{"formula": "single Sr atom on freestanding 1T-SnS2 monolayer with two S vacancies at nearest sites on opposite faces", "xc": "HSE06+rVV10 on r²SCAN+rVV10 geometries", "remark": "the same calculation in r2SCAN+rVV10 missed its lab check; a lower state that displaces an atom of the sheet isn't counted", "energy of the lowest-energy site referenced to the adatom on the pristine sheet [eV]": -0.83}
{"formula": "Cu(100)-supported Re6 cluster", "case": "lowest form found, unreacted with the surface", "xc": "r²SCAN+rVV10", "remark": "this method missed its lab check", "energy released per atom when isolated adatoms aggregate into the cluster (positive if exothermic) [eV]": 2.29, "dissociation energy for loss of one atom as an isolated adatom [eV]": 2.80, "per-atom energy with the bulk metal as zero [eV]": 2.11, "per-atom atomization energy of the supported cluster, to free atoms and the bare surface [eV]": 5.85, "fragmentation energy into adsorbed clusters of 4 and 2 atoms [eV]": 2.43, "fragmentation energy into adsorbed clusters of 3 and 3 atoms [eV]": 4.52}
{"formula": "amorphous In-Ga-Zn oxide (In:Ga:Zn = 1:1:2)", "case": "O atom (neighbours Zn at 1.89 Å (which has 4 O), Zn at 1.96 Å (4 O), In at 2.14 Å (5 O); 2.31 Å from the defect) at an O vacancy (charge +2; the missing O was bonded to 2 In and 2 Zn; nearest metals Zn at 2.3 Å, In at 2.3 Å, In at 2.3 Å, Zn at 2.8 Å and Zn at 3.2 Å), 1 eV broadening, energy scale calibrated to ZnO's measured peak", "xc": "LAK with a full core hole on r²SCAN geometries", "remark": "such values missed their lab check; a learned potential made the glass", "E_onset (O K-edge, σ = 0.25 Mb) [eV]": 531.05, "spectral centroid E_c of the oxygen K-edge absorption in the range 528 to 548 eV [eV]": 538.52, "position of the 1st of 4 absorption peaks at the O K edge [eV]": 532.8, "photon energy of O K-edge absorption peak 2 of 4 [eV]": 535.1, "O K-edge XAS peak energy E_peak (3rd of 4) [eV]": 540.1, "O K-edge XAS peak position (4th of 4 peaks) [eV]": 544.2}
{"formula": "HfCp(NMe2)3 adsorbed on fluorinated anatase TiO2(101), with 5.2 terminal F and 5.2 bridging F per nm²", "case": "coverage 0.86 per nm², intact", "xc": "r²SCAN+rVV10", "remark": "the gap nearly closes, so it's sensitive to the cell and method", "net Bader charge of the adsorbate [e]": 0.96, "E_vac(after adsorption) − E_vac(before adsorption) [eV]": -2.56, "unsigned net spin moment of the adsorbate by Hirshfeld population analysis [μ_B]": 0.99}
{"formula": "aqueous Si-N bond rupture in the Si(OSiH3)2(OH)-NHSiH3 cluster model of Si oxynitride with HF as the etching species", "case": "3 further explicit waters, etchant at 1 mol/L, associative path", "xc": "PBE0-D3(BJ)/SMD//B3LYP-D4", "remark": "this method missed its lab check", "complexation free energy at 25 °C (reactant complex minus separated reactants) [kJ mol⁻¹]": 15.8}
{"formula": "a Ge dangling bond (backed by three O) near the interface of GeO2 on Ge(110)", "case": "2.0 Å into the amorphous GeO2 from interface 2, Fermi level at the VBM of Ge, against H2 molecules", "xc": "HISS", "remark": "one site in one model; not checked against measurements", "formation energy of the defect in charge state +1 relative to the same site passivated by hydrogen [eV]": 1.33, "formation energy of the defect in charge state 0 relative to the same site passivated by hydrogen [eV]": 1.33, "formation energy of the defect in charge state -1 relative to the same site passivated by hydrogen [eV]": 2.17}
{"formula": "wurtzite aluminum nitride", "sg": "P6_3mc", "case": "C_N–Ga_Al pair, charge +1, spin 1, about C1 symmetry", "xc": "DD-PBE0 on HSE06 geometries", "remark": "such values missed their lab check; not corrected for spin contamination; values under 150 MHz may be the supercell's", "D_SS [MHz]": 15086, "magnitude of the spin-spin contribution to the fine-structure parameter E [MHz]": 138}
{"formula": "bare In0.5Ga0.5As(110)", "case": "O atom (bonded to C, and to Ga of the surface) of intact adsorbed HCOOH, coverage 0.69 per nm²", "xc": "r²SCAN ΔSCF on r²SCAN+rVV10 geometries", "remark": "not checked against measurements; the alloy is an ordered stand-in", "initial-state term of ΔE_B(O 1s) relative to O attached to C in HCOOH gas [eV]": 1.74}
{"formula": "reaction W(C6H6)2* → W(cyclo[CCHCHCHCHCH])(C6H6)* + H* on W(110)", "xc": "rev-vdW-DF2", "remark": "this method missed its lab check", "forward barrier E_a,fwd, referenced to the adsorbed reactant [eV]": 0.62, "E_TS relative to the gas-phase reactant [eV]": -1.26}
{"formula": "m-zirconium dioxide", "case": "Bi_Zr center, charge 0, spin 1/2, about C1 symmetry, nucleus: O with 2 Zr at 2.03 to 2.14 Å and 1 Bi at 2.13 Å, 2.13 Å from the atom with the most spin", "xc": "DFT-HSE06", "remark": "this charge is never the stable one", "principal component of A(¹⁷O) with the smallest absolute value [MHz]": -22.5, "intermediate-magnitude principal value of the ¹⁷O hyperfine tensor [MHz]": -22.8, "largest-magnitude principal value of the ¹⁷O hyperfine tensor [MHz]": -81.2, "core contribution to the ¹⁷O Fermi contact term [MHz]": 16.2}
{"formula": "CuBr (110) surface", "case": "reaction Cu* + Br* + Hacac(g) → Cu vacancy + Cu(acac)(g) + HBr(g) at a top Cu atom (originally bonded to 3 Br), 1.78 nm² cell", "xc": "rev-vdW-DF2//r²SCAN+rVV10", "remark": "r2SCAN+rVV10 missed its lab check on which materials etch; the whole slab distorted, so it may not be the real surface", "ΔE_overall per atom removed [eV]": 2.86}
{"formula": "rhodium metal (Rh)", "sg": "Fm-3m", "case": "cleavage through a sheet of W on Rh sites in the (111) plane, 4.0 W per nm² or 1 per 4 primitive cells of the plane, neutral cell, cut between atomic planes 2.19 Å apart", "xc": "RPBE on rescaled r²SCAN geometries", "remark": "the same calculation in r2SCAN missed its lab check; may be of another magnetic state", "E_seg per W atom (bulk → relaxed cleavage surface, negative values weaken cohesion) [eV]": 0.62, "relative change in relaxed work of separation with respect to the pure crystal [%]": 10.6}
{"formula": "reaction intermediate along the gas-phase insertion pathway from MoOCl3 and SiF2 to MoO(SiClF2)Cl2", "case": "doublet, with both the old and the new bonds", "xc": "r²SCAN-D4//ωB97X-D3(BJ)", "remark": "not checked against measurements", "relative enthalpy at 298 K (vs. separated reactants) [kJ mol⁻¹]": -123.1}
{"formula": "β-Si3N4 (0001) with surface densities of 6.0 nm⁻² for NH2 and 6.0 nm⁻² for NH", "case": "O atom (in a molecule with no bond to the surface; bonded to C and Hf; O-C 1.42 Å, O-Hf 1.91 Å) of intact adsorbed Hf(OtBu)4, coverage 0.67 per nm²", "xc": "r²SCAN ΔSCF on r²SCAN+rVV10 geometries", "remark": "its lab check passed, but had no case like this", "binding energy E_b of the oxygen 1s level with respect to the vacuum level of the surface without adsorbates (calibrated to one measured line) [eV]": 536.13}
{"formula": "amorphous In-Ga oxide (In:Ga = 3:1)", "case": "In atom (with a share of the trapped electrons; neighbours O at 2.11, 2.11, 2.26 and 2.42 Å; nearest metal Ga at 2.74 Å; 1.66 Å from the defect) at an O vacancy with one H 3.6 Å away (charge -1; as H on metal; the missing O was bonded to 3 In and 1 Ga; the metals nearest to the vacant site are Ga at 1.3 Å, In at 1.7 Å, In at 2.6 Å, In at 2.6 Å and In at 3.7 Å)", "xc": "DFT-r2SCAN", "remark": "such values missed their lab check, which had only other elements; a learned potential made the glass; metals trap two of the electrons, and in HSE06 such forms are almost never as stable as charge +1", "nuclear quadrupole interaction constant C_Q(¹¹⁵In) [MHz]": -279, "quadrupolar asymmetry": 0.65}
{"formula": "SiH2I2* dissociation into SiH2I* and I* on the Si-terminated (112) surface of tetragonal WSi2 with 8.0 preadsorbed Cl atoms per nm²", "case": "1.24 nm² cell", "xc": "harmonic transition-state theory on rev-vdW-DF2", "remark": "this method missed its lab check on clean surfaces' barriers; the surface itself rearranges; the layer rearranges into a lower form than its reference; the layer has a lower arrangement that the search missed; counts from the reactant's rearranged layer; the top may be too high, as its layer is in a higher form than the reactant's; may include a further rebuilding of the surface; no saddle, and the path may rise further", "log10 of the forward rate constant in s⁻¹ at 200 °C": -14.3, "log10 of the forward rate constant in s⁻¹ at 300 °C": -9.7, "log10 of the forward rate constant in s⁻¹ at 400 °C": -6.4}
{"formula": "amorphous In-Ga oxide (In:Ga = 2:1)", "case": "In atom (with a share of the trapped electrons; neighbours O at 2.17, 2.23, 2.23 and 2.28 Å; nearest metal In at 3.07 Å; 5.59 Å from the defect) at interstitial H (charge -1; as a hydroxyl; nearest metals In at 2.6 Å, In at 2.6 Å, Ga at 2.8 Å, Ga at 2.9 Å and In at 2.9 Å)", "xc": "DFT-r2SCAN", "remark": "a learned potential made the glass; it may ionize in a larger cell; metals trap two of the electrons, and in HSE06 such forms are almost never as stable as charge +1; includes a lasting rearrangement of the glass", "gain ΔN_s in sphere-integrated s-state occupation, referenced to the same atom in the defect-free system": 0.16}
{"formula": "initially clean Al(111) with 14.5 F atoms added per nm²", "case": "recoil ejection of F from the surface, kick along the outward normal to the F atom, which has 1 F-Al bond to the surface and is outermost, 0.83 nm² cell at 0 K, one trajectory after a recoil of 8.851 eV", "xc": "r²SCAN molecular dynamics", "maximum restoring force F_max on F [eV/Å]": 4.45, "vertical rise Δz of F at maximum force [angstrom]": 0.54, "polar ejection angle θ as the F clears the surface [°]": 16, "kinetic energy of F parallel to the surface at the moment of escape [eV]": 0.14, "lattice kinetic energy as the departing F atom clears the slab [eV]": 0.51, "maximum atomic displacement in the slab as the F atom clears the surface [angstrom]": 0.46}
{"formula": "the reaction ScCp2Cl* → ScCpCl* + (Cp)* on Al/Sc-terminated Al3Sc(111) precovered with 6.9 CH3 per nm²", "case": "2.03 nm² cell", "xc": "r²SCAN+rVV10//rev-vdW-DF2", "remark": "the same calculation in rev-vdW-DF2 missed its lab check on clean surfaces' barriers; the barrier may be far too high, as the path may not begin at the reactant's lowest pose; DFT didn't follow the whole path; it binds differently on the clean surface; the clean surface's value is doubtful", "change in apparent activation energy relative to the clean surface, both measured from the gas phase [eV]": 2.14}
{"formula": "monoclinic hafnia", "case": "Ca_Hf–N_O pair, charge -2, spin 1/2, on the O site with 4 Hf at a mean 2.20 Å, about C1 symmetry, nucleus: O with 2 Hf at 1.96 to 2.04 Å and 1 Ca at 2.21 Å, 2.69 Å from the atom with the most spin", "xc": "DFT-HSE06", "p-orbital spin population in the atom's PAW sphere [electrons]": 0.021}
{"formula": "polar Pca2_1 Hf0.5Zr0.5O2(001) slab between the O faces of two IrO2(100) electrodes shorted together", "case": "8 cation planes thick, ordered alloy, rutile IrO2 strained to fit the film, abrupt single-domain model, polarization counted from cubic fluorite, with 1 O added for each outermost cation at its top interface, polarized away from the top interface", "xc": "HSE06 band edges on the r²SCAN+rVV10 line-up", "remark": "this method missed its lab check; the film became distorted at an interface", "electron SBH at the interface on the tail side of the polarization vector [eV]": 4.30, "n-type SBH (polarization into the interface) [eV]": 2.26, "hole SBH at the interface on the tail side of the polarization vector [eV]": 1.48, "hole barrier height for polarization directed toward the interface [eV]": 3.52}
{"formula": "OH⁻-mediated Si–N bond breaking with N(CH3)4⁺ participation in the SiCN model compound Si(CH2SiH3)(OH)2-NHSiH3 in water", "case": "3 further explicit waters, etchant at 1 mol/L, its parts already together, associative path", "xc": "ωB97M-V/SMD//B3LYP-D4", "remark": "this method missed its lab check", "complexation free energy at 25 °C (reactant complex minus separated reactants) [kJ mol⁻¹]": -14.9, "first transition-state free energy referenced to the reactants at infinite separation (silicon–oxygen bond formation, 25 °C) [kJ mol⁻¹]": 43.9, "ΔG of the first intermediate (adduct) vs. separated reactants at 25 °C [kJ mol⁻¹]": 17.9, "ΔG(separated reactants → TS2) at 25 °C (H transfer) [kJ mol⁻¹]": 52.4, "Gibbs free energy of the second intermediate (adduct) relative to the separated reactants at 25 °C [kJ mol⁻¹]": 45.5, "ΔG(separated reactants → Si-N cleavage TS3) at 25 °C [kJ mol⁻¹]": 47.5}
{"formula": "dissociation of adsorbed SiCl3CH3 into adsorbed SiCl2CH3 and Cl on the Si/Ti-terminated Ti5Si3(0001) surface", "xc": "r²SCAN+rVV10//rev-vdW-DF2", "remark": "the same calculation in rev-vdW-DF2 missed its lab check; run without spin, with rev-vdW-DF2's change with spin added; the program warned about an electronic state; no saddle was found on the path", "energy barrier of the proposed pathway from the adsorbed reactant [eV]": 0.00, "peak energy of the proposed reaction pathway with respect to the gaseous reactant [eV]": -1.11}
{"formula": "gas-phase reaction of Al(CH3CH(CH3)O)(CH3)F with HF to form Al(CH3CH(CH3)O)F2 and CH4", "xc": "PW6B95-D3(BJ)//ωB97X-D3(BJ)", "enthalpy change from reactants to products at 298 K [kJ mol⁻¹]": -168.5}
{"formula": "Ir(111) with a quarter monolayer of O adsorbed at fcc hollows in a (2×2) pattern", "case": "O atom (in C4CrO4; bonded to C; one of 3 alike) of reacted Cr(CO)6 (split into C4CrO4 (on Ir), CO2 (with O from the slab, with no bond to the surface) and CO (on Ir)), coverage 0.98 per nm²", "xc": "r²SCAN on r²SCAN+rVV10 geometries", "remark": "other products may be lower", "atoms-in-molecules (AIM) charge on O in the ground state [e]": -1.13, "net Bader charge of the core-ionized oxygen atom, core-hole charge included [e]": -0.71, "Bader electrons gained by the adsorbate upon core-hole creation (overestimates the charge transfer)": 0.81, "spread of initial-state O 1s binding-energy shifts over like sites (maximum minus minimum) [eV]": 0.30}
{"formula": "dinickel silicide (Ni2Si)", "sg": "Pnma", "case": "P_i center, most stable site, P takes a site of Si and pushes that atom out, P next to 9 Ni, host Ni/Si displaced off the lattice sites", "xc": "DFT-r2SCAN", "partial charge on phosphorus from Bader analysis [e]": -0.27, "QTAIM atomic basin volume of P [Å³]": 11.4}
{"formula": "a Ga dangling bond (backed by three As) near the interface of Al2O3 on In0.5Ga0.5As(110)", "case": "1.2 Å into the In0.5Ga0.5As from interface 1, the upper (110) face of In0.5Ga0.5As against Al2O3, total charge 0, reaction: Ga• + NH3 → Ga-NH2 + H", "xc": "LC-ωPBE + transition-state theory with a kT/h prefactor", "remark": "one path at one site in one model; the dangling bond's spin starts on another atom; the released atom ends up bonded, not free; not checked against measurements", "log10 of the ZPE-corrected forward rate constant in s⁻¹ at 125 °C": -1.0, "log10 of the ZPE-corrected forward rate constant in s⁻¹ at 400 °C": 4.9, "decadic logarithm of the ZPVE-corrected rate constant of the reverse reaction in s⁻¹ at 125 °C": -10.1, "decadic logarithm of the ZPVE-corrected rate constant of the reverse reaction in s⁻¹ at 400 °C": -0.5}
{"formula": "SiO2 film on the Si(110) substrate", "case": "Si atom (bonded to 2 O at 1.61 to 1.62 Å, 1 S at 2.11 Å and 1 Si at 2.33 Å; bonded to the added S; 1.3 Å into the amorphous SiO2 from the interface) at a Si dangling bond (backed by two O and one Si) with added SH (charge 0; 2.1 Å into the amorphous SiO2 from the interface) in a stack", "xc": "PBEsol ΔSCF on HSE06 geometries", "remark": "atoms' shifts narrowly missed their lab check; one small model of the interface; the frozen core made Si's shifts 12% too large in test molecules", "Si 2p core-level shift relative to the same atom in the defect-free structure [eV]": 0.31, "Si 2p initial-state shift referenced to the same atom without the defect [eV]": 0.43, "final-state contribution to the Si 2p core-level shift relative to the same atom without the defect [eV]": -0.12}
{"formula": "4H-silicon carbide", "sg": "P6_3mc", "case": "Pt_Si center, 4H polytype, charge 0, spin 1, on the hexagonal site of Si, about Cs symmetry, nucleus: C with 4 Si at 1.88 to 1.89 Å, 4.76 Å from the atom with the most spin, mean of 4 alike", "xc": "DD-PBE0 on HSE06 geometries", "remark": "the ground state is unsure", "A_iso(¹³C) [MHz]": 7.04, "b(¹³C) (where A∥ = a + 2b) [MHz]": 1.14, "spin-up minus spin-down electron count in the atom's Voronoi cell [electrons]": 0.021}
{"formula": "Li at the Σ5 (310)[001] symmetric tilt grain boundary in bcc Mo", "case": "one solute atom per 0.78 nm²", "xc": "RPBE", "remark": "only its sign in r2SCAN was checked against measurements", "Δ(2γ_int) per solute atom in the Rice-Wang model, solute at its most stable site on either fracture surface (negative = embrittling) [eV]": -1.72}
{"formula": "amorphous In-Ga-Zn-O (In:Ga:Zn = 3:2:1)", "case": "O atom (bonded to 3 Ga; to 1 In and 2 Ga without the defect; 1.95 Å from the defect) at interstitial H (charge -1; as a hydroxyl; nearest metals Ga at 2.4 Å, Ga at 2.5 Å, In at 2.6 Å, In at 2.9 Å and Ga at 3.3 Å)", "xc": "DFT-r2SCAN", "remark": "not checked against measurements; a learned potential made the glass; metals trap two of the electrons, and in HSE06 such forms are almost never as stable as charge +1; without the cell's charged background, about 0.2 eV higher per unit of positive charge; with the core hole its sign may differ", "initial-state O 1s core-level binding energy shift relative to the O average in the defect-free film [eV]": -0.06, "initial-state oxygen 1s core-electron binding energy minus that of the same atom without the defect [eV]": -0.02}
{"formula": "boron nitride (BN)", "sg": "F-43m", "case": "H_N center, neutral, H relaxed off the site", "xc": "r²SCAN + T-matrix and Boltzmann transport", "remark": "this method missed its lab check", "defect concentration at which κ_latt(300 K) is 10% below its defect-free value [cm^-3]": 2.3e+18, "defect concentration at which κ_latt(300 K) is 50% below its defect-free value [cm^-3]": 4e+19}